Computed values

formula	space group	functional	result
PuO(OH)	P21/m	r²SCAN shifted to the HSE06 gap	index of refraction at 589 nm almost perpendicular to the ab-plane 2.02; refractive index n at 8° from [100] (λ = 589 nm) 2.09; refractive index at 589 nm for light polarized along b 2.16
Y2Th	R-3m	r2SCAN meta-GGA	mean atoms-in-molecules (AIM) charge on Y 0.55 e; mean atoms-in-molecules (AIM) charge on Th -1.10 e
K2InCrBr6	P21/c	r²SCAN+U+rVV10	net magnetic moment μ 0.00 μB/atom
Sm2Co(SO4)2(TeO3)2	P-1	r²SCAN+U shifted to the HSE06 gap	static index of refraction (electronic only) 1.81; optical dielectric constant 3.29; index of refraction n for 589 nm light 1.84; optical anisotropy Δn in the long-wavelength limit 0.083; birefringence (λ = 589 nm) 0.092; Abbe value 43